Simulation summary

| compound | case | theory | remark | Cl 2p3/2 BE (vs. E_vac of the adsorbate-free surface, one-point calibration to experiment) [eV] |
|---|---|---|---|---|
| SiO2(101) (α-cristobalite, 4.9 NH2 nm⁻²) | Cl atom (no bond to the surface; accepting 3 H bonds from N) of reacted HCl (split into Cl (with no bond to the surface) and H (on N)), adsorbed at an areal density of 0.61/nm² | HSE06 ΔSCF on r²SCAN+rVV10 geometries | its lab check passed, but had no case like this; one of several forms of this termination; the surface is metastable, as it has a lower form; other products may be lower | 201.28 |
| hydroxylated m-ZrO2(-111) slab with 4.5 bridge-bonded OH per nm² of surface | Cl atom (bonded to Si, and to Zr of the surface; accepting an H bond from O) of intact adsorbed Si2Cl6, adsorbed at an areal density of 0.75/nm² | r²SCAN ΔSCF on r²SCAN+rVV10 geometries | its lab check passed, but had no case like this; partly dissociated, with a bond stretched by over 18%; a bond of the surface opens | 203.55 |